We ran r²SCAN on TlGdTi$_2$O$_6$ in Cmc2$_1$ and found that its cell volume per atom is 12.8 Å^3/atom. We ran Boltzmann equation in r2SCAN+U, with Ba's mass set to 300 on BaLu$_2$MnO$_5$ in Pnma (temperature: 300, mass of: Ba, mass: 300.0) and found that its mean relative phonon linewidth at 300 K (BTE, r2SCAN+U, one element's mass changed) is 2.93 %, its coherence fraction κ$_C$/κ$_L$ at 300 K (r2SCAN+U, BTE, one element's mass changed) is 16.84 %, its proportion of heat-carrying phonon scattering caused by 4-phonon interactions at 300 K (Peierls-Boltzmann equation, r2SCAN with a Hubbard U correction, one element assigned a different mass) is 6.6 % and its κ-weighted median phonon MFP at 300 K with mass substitution on one element (Boltzmann transport, r2SCAN with Hubbard U) is 35.3 nm. We ran r2SCAN+rVV10 on ordered ScSe$_{0.75}$S$_{0.25}$ in Pm-3m and found that its net magnetization is 0.00 μB/atom. We ran r²SCAN on Sc$_2$MgIr$_2$Sb$_2$ (10-17) in R-3m and found that its surface energy is 0.98 J/m2. When BaPtP$_2$O$_7$ in C2/c is calculated with r2SCAN+rVV10, the formation energy is -2.31 eV atom⁻¹. When BeCo$_2$O$_4$ in Fd-3m (temperature: 300) is calculated with r2SCAN+U+rVV10, the κ$_{ph}$ ∥ c (300 K, BTE, r2SCAN with Hubbard U) is 88.83 W/mK. When NdOCl in P4/nmm is calculated with the Bethe-Salpeter equation (on r2SCAN's bands), the BSE binding energy of the lowest singlet exciton is 0.361 eV and the offset above S$_1$ of the lowest singlet exciton that is not optically dark is 134 meV. We ran HSE06+D3 on PbSb3OSe4F in C2/m and found that its theoretical smallest direct gap is 1.24 eV and its theoretical density is 6.67 g/cm³. We ran r²SCAN on Sc$_9$Ta$_3$Mo$_8$Ge$_4$Si$_{12}$ in Pm and found that its theoretical density is 6.65 g/cm³, its E$_{hull}$ (compound itself excluded from the hull) is 53 meV per atom, its E$_{coh}$ is 5.62 eV atom⁻¹ and its N(E$_F$) is 0.36 per eV per atom. Experiment gives Hf2AlC (P63/mmc) a density of 9.94 g/cm³ (theoretical density from lattice parameters). We ran r²SCAN on Hf2AlC MAX phase in P63/mmc and found that its theoretical density is 9.94 g/cm³, its E$_{hull}$ (compound itself excluded from the hull) is 24 meV per atom, its E$_{coh}$ is 6.80 eV atom⁻¹ and its N(E$_F$) is 0.27 per eV per atom. In the lab, K3InP2 (Ibam) shows a density of 2.58 g/cm³ (orthorhombic, X-ray density). When K$_3$InP$_2$ in Ibam is calculated with HSE06, the theoretical smallest direct gap is 1.53 eV, the theoretical band gap with SOC is 1.51 eV, the theoretical density is 2.57 g/cm³ and the E$_{hull}$ (compound itself excluded from the hull) is -28 meV per atom. When Ti2V2W2MoZn in P4mm is calculated with LDA, the cell volume per atom is 14.4 Å^3/atom. We ran r²SCAN on Mg3Nb2O8 in C2/m and found that its bulk elastic modulus is 118 GPa. We ran r²SCAN on HgAs$_2$ in P-3m1 and found that its bulk elastic modulus is 22 GPa. When Te5S in C2 (temperature: 300, bands: hse06, carriers: electrons, doping: 19) is calculated with r2SCAN's bands fitted to HSE06's (with spin-orbit coupling), the energy gap E$_g$ of the band structure used, at the HSE06+SOC level is 0.81 eV. We ran HSE06 on BaSrB12O8N8 in C2 and found that its cell volume per atom is 11.3 Å^3/atom. When ordered Cd$_{0.5}$Zn$_{0.5}$P$_2$ in P4$_1$ is calculated with HSEsol, the cell volume per atom is 21.0 Å^3/atom. When Sr5Ta4O15 in P-3m1 is calculated with HSE06 (remark: without LO-TO splitting), the highest Γ-point phonon frequency is 912 cm-1. We ran r²SCAN on LiAgCdSnSe$_2$S$_2$ in C2 and found that its theoretical density is 4.66 g/cm³, its E$_{hull}$ (compound itself excluded from the hull) is 9 meV per atom and its E$_{coh}$ is 3.17 eV atom⁻¹. We ran r2SCAN+rVV10 on Cs8AuTl6In5 in R-3c and found that its net magnetization is 0.00 μB/atom. When TiMo3N4 in Fmm2 is calculated with r²SCAN, the N(E$_F$) is 0.33 per eV per atom. When TiWC$_2$ (10-14) in R-3m is calculated with r²SCAN, the surface energy is 2.55 J/m2. We ran r2SCAN, from the Fermi surface on Ta$_7$Nb$_{11}$Te$_{24}$ in Pm and found that its mean free-carrier plasma frequency ω$_{pl}$ is 1.71 eV. When PoO(SeO$_3$) in Pmc2$_1$ is calculated with DD-r2SCANH with spin-orbit coupling, the theoretical bandgap energy is 4.05 eV. We ran r²SCAN on GdCr$_2$SbO$_6$ (010) in Pc and found that its ionisation energy is 5.22 eV. We ran r2SCAN+rVV10 on NaGe$_3$O in R-3m and found that its net magnetization is 0.00 μB/atom. We ran HSEsol on Ba$_2$AgBi in Fm-3m and found that its net magnetization is 0.00 μB/atom. We ran HSE06 on Mg$_2$MnNb$_2$O$_8$ in C2/c and found that its Λ$_{50}$ at 300 K (phonon BTE, HSE06) is 23.3 nm and its Γ$_{4ph}$/Γ$_{total}$ of heat-carrying modes (300 K, BTE, HSE06) is 6.0 %. We ran HSE06 on ordered TiNiGe$_{0.5}$Si$_{0.5}$ in P-4m2 and found that its theoretical bandgap energy is 0.94 eV. We ran r2SCAN+D4 on NbGaSi in I4$_1$/amd and found that its cell volume per atom is 15.3 Å^3/atom. When KBa$_3$VAs$_4$ in P-43n is calculated with r²SCAN, the theoretical density is 4.43 g/cm³, the E$_{hull}$ (compound itself excluded from the hull) is 8 meV per atom and the E$_{coh}$ is 3.64 eV atom⁻¹. We ran r²SCAN on IrAlSi$_6$ (0001) in R-3m and found that its work function φ is 4.76 eV.